r2SCAN+rVV10 gives interstitial selenium embedded within a suspended 2H-phase WSe2 monolayer subjected to 2% equibiaxial tension (remark: the same atoms are lower as another defect; not checked against measurements) a formation energy when neutral (from solid Se) of 4.96 eV, a formation energy when neutral (W-rich) of 5.76 eV and a formation energy when neutral (Se-rich) of 4.96 eV.
PBE0-D3(BJ) on r2SCAN+rVV10 geometries predicts that the reaction Al-O + H2O → Al-OH + H-O of one molecule with one Al-O bond in non-crystalline Al2O3 (for cleavage of one 1.72 Å bond selected for a low transition-state energy, where the attacked Al has 4 O neighbors and the departing O has 3 Al neighbors, with angles of 127° and 148° to the bond at that O) (remark: the same calculation in r2SCAN+rVV10 missed its lab check on reaction energies; a learned potential made the glass; other bonds change too; the search is unsure in glasses with a metal; the attacked bond doesn't fully break; includes a lasting rearrangement of the glass) has a reaction energy (from the free gas and the empty glass, negative if favourable) of -1.01 eV.
r2SCAN + T-matrix and Boltzmann transport gives the Co_C defect in cubic diamond (C) (defect charge +1, concentration 1e20 cm⁻³, carrier-phonon scattering not included) (remark: this method missed its lab check on dopants that give free carriers) a lattice thermal conductivity at 300 K (with only the defect's mass change) of 658 W/(m K) and a lattice thermal conductivity at 300 K (with only the defect's force-constant change) of 1010 W/(m K).
r2SCAN gives a Zn atom (neighbours O at 1.89, 1.89 and 1.98 Å; H at 1.70 Å; nearest metal Ga at 3.12 Å; 1.7 Å from the defect) at interstitial H (charge 0; as H on metal; nearest metals Zn at 1.7 Å, Zn at 1.7 Å, Ga at 3.1 Å, Ga at 3.2 Å and Zn at 3.4 Å) in amorphous InGaZnO4 (a-InGaZnO4) (remark: a learned potential made the glass; the structure isn't a minimum in HSE06; the isotropic part lacks core polarization; this form is never the stable one in HSE06) an isotropic ⁶⁷Zn hyperfine coupling of -34.3 MHz, a principal ⁶⁷Zn hyperfine value (smallest in size) of -17.2 MHz, a principal ⁶⁷Zn hyperfine value (middle in size) of -39.7 MHz and a principal ⁶⁷Zn hyperfine value (largest in size) of -46.0 MHz.